Calculated properties

bare TaN(100), cubic phase, distorted, reaction Mo(cht)(CO)3 → MoC10H8O3* (in which its C bonds to the surface's N; Mo(cht)(CO)3 = tricarbonyl(cycloheptatriene)molybdenum), surface cell area 1.54 nm², p = 10 Pa | transition-state theory on r2SCAN+rVV10 (remark: this method missed its lab check on sticking probabilities; a structure isn't fully relaxed; its electronic state is in doubt; the adsorbed molecule has a nearly broken bond; the ideal slab's distortion is peculiar to this cell; the product can fall back, so it assumes a further step that takes 1 s; with estimated vibrations) | log10 of the net rate per site in s⁻¹ at 150 °C, for this reaction in the absence of competing ones: -6.1 | log10 of the net rate per site in s⁻¹ at 250 °C, for this reaction in the absence of competing ones: -2.4 | log10 of the net rate per site in s⁻¹ at 350 °C, for this reaction in the absence of competing ones: -1.1 | log10 of the net rate per site in s⁻¹ at 450 °C, for this reaction in the absence of competing ones: -0.9
amorphous HfO₂ surface bearing 6.7 OH groups per nm², reaction O-H* + ZrCp(NMe2)3 → O-Zr(C5H5)(NMe2)2* + HNMe2 (ZrCp(NMe2)3 = (cyclopentadienyl)tris(dimethylamido)zirconium) at a full inhibitor layer of (dimethylamino)trimethylsilane (bound by SiMe3(NMe2) + H* → SiC3H9* + C2H7N; 2.5 per nm²), simulation cell cross-section 1.19 nm² | rev-vdW-DF2//r2SCAN+rVV10 (remark: not checked against measurements; a surface atom is drawn up, over an unknown barrier; one patch of a glass that a learned potential made; other bonds change too) | net reaction energy with reactants and products at infinite separation: 0.27 eV
amorphous MoO3 with 4.1 OH per nm² (a model of molybdenum's native oxide), carrying the product of Ru(PhEt)(Et-chd) → Ru(PhEt)* + Et-chd, H2 adsorbed, simulation cell cross-section 1.46 nm² | r2SCAN+rVV10 (remark: not checked against measurements; a structure isn't fully relaxed; includes a rearrangement of the surface; its electronic state is in doubt; one patch of a glass that a learned potential made; the precursor's own reaction is doubtful) | E_ads of the molecule (negative = bound): -0.28 eV
pristine (100) surface of TiN, reaction MoO2(acac)2 → C10H13MoO6* + H* (by C-H scission, on the surface's metal atoms; MoO2(acac)2 = bis(acetylacetonato)dioxomolybdenum) at a full inhibitor layer of aniline (bound by aniline → C6H6N* + ½ H2; 4.5 per nm²), less one molecule per cell,, simulation cell cross-section 1.78 nm² | r2SCAN+rVV10 (remark: not checked against measurements; from a constrained structure, not a true saddle; other bonds change too) | transition-state energy relative to the separated reactants: 0.17 eV | ETS(inhibited) − ETS(uninhibited), each at its best site: 4.49 eV
Co(0001) (clean surface), MoCl5 adsorbed on a full inhibitor layer of ethanol (bound by EtOH → C2H5O* + ½ H2; 5.4 per nm²), surface cell area 1.47 nm², p = 10 Pa | transition-state theory on optB88-vdW//r2SCAN+rVV10 (remark: not checked against measurements; it binds more strongly between the inhibitors; the adsorbed precursor is ionized, so this holds only at about one per cell; with estimated vibrations) | log10 of the equilibrium site occupancy (fraction of sites) by the intact molecule at 400 °C, neglecting reactions: -0.9
W(110) (clean surface), methoxo(methyl)bis(methylcyclopentadienyl)hafnium adsorbed on a full inhibitor layer of aniline (bound by aniline → C6H6N* + ½ H2; 2.7 per nm²), simulation cell cross-section 1.48 nm² | r2SCAN+rVV10 (remark: not checked against measurements) | E_ads of the molecule (negative = bound): -1.00 eV
methylated amorphous SiO2 (a model of SiOCH), with 2.8 Si-CH3 and 1.4 OH per nm², reaction OH* + PhPO3H2 → C6H6O3P* + H2O (PhPO3H2 = phenylphosphonic acid), 1.45 nm² cell, gas at 10 Pa | transition-state theory on rev-vdW-DF2//r2SCAN+rVV10 (remark: this method missed its lab check on sticking probabilities; a higher saddle may lie on the way; one patch of a glass that a learned potential made; the slab may have a lower form) | log10 of the net rate per site in s⁻¹ at 150 °C, for this reaction in the absence of competing ones: 0.3 | log10 of the net rate per site in s⁻¹ at 250 °C, for this reaction in the absence of competing ones: -0.1 | log10 of the net rate per site in s⁻¹ at 350 °C, for this reaction in the absence of competing ones: -0.6 | log10 of the net rate per site in s⁻¹ at 450 °C, for this reaction in the absence of competing ones: -0.9
β-Si₃N₄(0001) surface terminated with 6.0 OH nm⁻² and 6.0 NH nm⁻², reaction N-H* + Mo(PhEt)2 → N-Mo(PhEt)(PhEt·H)* (Mo(PhEt)2 = bis(ethylbenzene)molybdenum), simulation cell cross-section 1.50 nm² | HSE06-D3(BJ)//r2SCAN+rVV10 (remark: not checked against measurements; a structure isn't fully relaxed; the path runs on past a lower product; the slab has a lower form) | reaction energy from the separated reactants to the adsorbed products: 3.68 eV
hydroxylated monoclinic ZrO2(-111), with 4.5 bridging OH per nm², carrying the product of O-H* + RuCpEt(CO)2 → O-RuEt(CO)2* + CpH, reaction RuEt(CO)2* + H2 → RuH(CO)2* + C2H6, surface cell area 1.33 nm², p = 10 Pa | transition-state theory on r2SCAN+rVV10 (remark: not checked against measurements; a higher saddle may lie on the way; the reference surface relaxed to a lower form) | Arrhenius activation energy at 250 °C, relative to the adsorbed state: 0.57 eV | log₁₀ of the Arrhenius prefactor for the surface reaction starting from the adsorbed state, in s⁻¹, at 250 °C: 9.7 | log10 k_fwd (k_fwd in s⁻¹, adsorbed reactant) at 250 °C: 4.2 | lg(k_rev/s⁻¹), T = 250 °C: -0.5 | log10 of the reaction probability at 250 °C: -8.5
H-covered Si₀.₅Ge₀.₅(100)-(2×1) in which both atoms of every dimer carry one H each, reaction Si-H* + MoOCl4 → Si-Cl* + MoHOCl3, simulation cell cross-section 1.22 nm² | HSE06-D3(BJ)//r2SCAN+rVV10 (remark: not checked against measurements; one random arrangement of the alloy) | reaction energy from the separated reactants to the adsorbed products: -0.87 eV | net reaction energy with reactants and products at infinite separation: -0.43 eV | by-product desorption energy: 0.44 eV
Mo(110) (clean surface), reaction MoO2Cl2 → MoOCl2* + O* at a full inhibitor layer of hexanethiol (bound by HexSH → C6H13S* + ½ H2; 5.9 per nm²), less one molecule per cell,, surface cell area 1.54 nm², p = 10 Pa | transition-state theory on rev-vdW-DF2//r2SCAN+rVV10 (remark: not checked against measurements; from a constrained structure, not a true saddle; the adsorbed precursor is ionized, so this holds only at about one per cell; the inhibitors move aside, over an unknown barrier; the reference layer relaxed to a lower form; the top may be a constrained point on the way into the layer; with estimated vibrations) | log10 of the net rate per site in s⁻¹ at 250 °C, for this reaction in the absence of competing ones: -0.9 | log10 of the net rate per site in s⁻¹ at 400 °C, for this reaction in the absence of competing ones: -0.8 | log10 of the net rate per site in s⁻¹ at 550 °C, for this reaction in the absence of competing ones: -0.7
Si(100)-(2×1), with one H on each dimer atom, reaction Si-H* + Ru(tmm)(CO)3 → Si-Ru(CO)3(tmm·H)* (Ru(tmm)(CO)3 = tricarbonyl(trimethylenemethane)ruthenium), 1.18 nm² cell, gas at 10 Pa | transition-state theory on optB88-vdW//r2SCAN+rVV10 (remark: r2SCAN+rVV10 missed its lab check on sticking probabilities; from a constrained structure, not a true saddle; with estimated vibrations) | log10 of the net rate per site in s⁻¹ at 350 °C, for this reaction in the absence of competing ones: -8.0 | log10 of the net rate per site in s⁻¹ at 450 °C, for this reaction in the absence of competing ones: -6.8
amorphous Al₂O₃ surface bearing 7.2 OH groups per nm², reaction O-H* + GaCl3 → O-GaCl2* + HCl, surface cell area 1.11 nm², p = 10 Pa | transition-state theory on HSE06-D3(BJ)//r2SCAN+rVV10 (remark: r2SCAN+rVV10 missed its lab check on sticking probabilities; one patch of a glass that a learned potential made; other bonds change too; the saddle covers only part of the step; the slab has a lower form) | lg(k_rev/s⁻¹), T = 250 °C: 9.5
Cu(111) (clean surface), reaction Ru(tmm)(CO)3 → Ru(tmm)(CO)2* + CO* (Ru(tmm)(CO)3 = tricarbonyl(trimethylenemethane)ruthenium) at a full inhibitor layer of p-toluidine (bound by toluidine → C7H8N* + ½ H2; 4.0 per nm²), less one molecule per cell,, surface cell area 1.48 nm², p = 10 Pa | transition-state theory on rev-vdW-DF2//r2SCAN+rVV10 (remark: not checked against measurements; from a constrained structure, not a true saddle; the inhibitors move aside, over an unknown barrier; the product can fall back, so it assumes a further step that takes 1 s; the top may be a constrained point on the way into the layer; with estimated vibrations) | log10 of the net rate per site in s⁻¹ at 150 °C, for this reaction in the absence of competing ones: -8.8 | log10 of the net rate per site in s⁻¹ at 250 °C, for this reaction in the absence of competing ones: -9.6 | log10 of the net rate per site in s⁻¹ at 350 °C, for this reaction in the absence of competing ones: -10.2
Cl-terminated Si₀.₅Ge₀.₅(100)(2×1) (one Cl per dimer atom) vs. amorphous SiO₂ with 4.1 OH/nm², initial uptake of (tert-butyl)phosphine with no inhibitor, 10 Pa precursor partial pressure | transition-state theory on HSE06-D3(BJ)//r2SCAN+rVV10 (no better than guessing on published processes) (remark: r2SCAN+rVV10 missed its lab check on sticking probabilities; first steps on ideal surfaces, not a film's selectivity; one patch of a glass that a learned potential made; the limits are for a further step that takes 1 s or no time; the slab has a lower form; this approach missed its lab check on selectivity; uptake on Cl-terminated SiGe may be too low; uptake on SiO2 may be too low) | lower limit of [log10 R_uptake(Cl-terminated SiGe) − log10 R_uptake(SiO₂)] at 400 °C: 11.0 | lower limit of [log10 R_uptake(Cl-terminated SiGe) − log10 R_uptake(SiO₂)] at 500 °C: 9.8 | lower limit of [log10 R_uptake(Cl-terminated SiGe) − log10 R_uptake(SiO₂)] at 600 °C: 8.8 | upper limit of log10 uptake-rate selectivity for Cl-terminated SiGe over SiO₂ at 400 °C: 13.4 | upper limit of log10 uptake-rate selectivity for Cl-terminated SiGe over SiO₂ at 500 °C: 11.8 | upper limit of log10 uptake-rate selectivity for Cl-terminated SiGe over SiO₂ at 600 °C: 10.6
Ru(0001) (clean surface), reaction NiCp2 → C10H9Ni* + H* (by C-H scission; NiCp2 = bis(cyclopentadienyl)nickel) at a full inhibitor layer of (dimethylamino)trimethylsilane (bound by SiMe3(NMe2) → SiC5H14N* + ½ H2; 1.9 per nm²), less one molecule per cell,, simulation cell cross-section 1.57 nm² | rev-vdW-DF2//r2SCAN+rVV10 (remark: not checked against measurements) | reaction energy from the separated reactants to the adsorbed products: -3.85 eV
Pt(111) (clean surface), MoCl5 adsorbed on a full inhibitor layer of butanethiol (bound by BuSH → C4H9S* + ½ H2; 5.4 per nm²), surface cell area 1.67 nm², p = 10 Pa | transition-state theory on optB88-vdW//r2SCAN+rVV10 (remark: not checked against measurements; each molecule is taken to wait as the bound ion; the adsorbed precursor is ionized, so this holds only at about one per cell; with estimated vibrations) | log10 of the equilibrium site occupancy (fraction of sites) by the intact molecule at 400 °C, neglecting reactions: -3.5
H-terminated 4H-SiC(0001) (one H per surface Si atom), reaction Si-H* + MoCl5 → Si-MoCl4* + HCl, surface cell area 0.98 nm², p = 10 Pa | transition-state theory on rev-vdW-DF2//r2SCAN+rVV10 (remark: this method missed its lab check on sticking probabilities; from a constrained structure, not a true saddle; on the hexagonally stacked one of this polytype's two terraces; with estimated vibrations) | log10 k_fwd (k_fwd in s⁻¹, adsorbed reactant) at 250 °C: -7.6
Ir(111) (clean surface), reaction Ru(EtCp)2 → Ru(EtCp)* + EtCp* (Ru(EtCp)2 = bis(ethylcyclopentadienyl)ruthenium) at a full inhibitor layer of aniline (bound by aniline → aniline*; 1.3 per nm²), surface cell area 1.59 nm², p = 10 Pa | transition-state theory on r2SCAN+rVV10 (remark: not checked against measurements; from a constrained structure, not a true saddle; the top may be a constrained point on the way into the layer; with estimated vibrations) | Arrhenius activation energy at 250 °C, relative to the adsorbed state: 0.64 eV | log₁₀ of the Arrhenius prefactor for the surface reaction starting from the adsorbed state, in s⁻¹, at 250 °C: 12.7 | log10 k_fwd (k_fwd in s⁻¹, adsorbed reactant) at 250 °C: 6.5 | lg(k_rev/s⁻¹), T = 250 °C: -0.9 | log10(forward TOF / s⁻¹) at 250 °C, without the back reaction: 4.0
Rh(111) (clean surface), HfCl4 adsorbed on a full inhibitor layer of aniline (bound by aniline → C6H6N* + ½ H2; 3.0 per nm²), surface cell area 0.99 nm², p = 10 Pa | transition-state theory on r2SCAN+rVV10 (remark: not checked against measurements; r2SCAN+rVV10's magnetism here may be an artefact; with estimated vibrations) | log10 of the equilibrium site occupancy (fraction of sites) by the intact molecule at 250 °C, neglecting reactions: -3.7
wurtzite CoO(0001) with 5.7 bridging OH per nm² (a model of cobalt's native oxide), reaction O-H* + Ru(PhEt)(Et-chd) → O-Ru(PhEt)(Et-chd·H)* (Ru(PhEt)(Et-chd) = (1-ethyl-1,4-cyclohexadiene)(ethylbenzene)ruthenium), 1.40 nm² cell, gas at 10 Pa | transition-state theory on HSE06-D3(BJ)//r2SCAN+rVV10 (remark: r2SCAN+rVV10 missed its lab check on sticking probabilities; a lower path may exist; crowded by its periodic images; the product can fall back, so it assumes a further step that takes 1 s; with estimated vibrations) | log10 of the net rate per site in s⁻¹ at 150 °C, for this reaction in the absence of competing ones: -12.5 | log10 of the net rate per site in s⁻¹ at 250 °C, for this reaction in the absence of competing ones: -12.7 | log10 of the net rate per site in s⁻¹ at 350 °C, for this reaction in the absence of competing ones: -12.9 | log10 of the net rate per site in s⁻¹ at 450 °C, for this reaction in the absence of competing ones: -13.0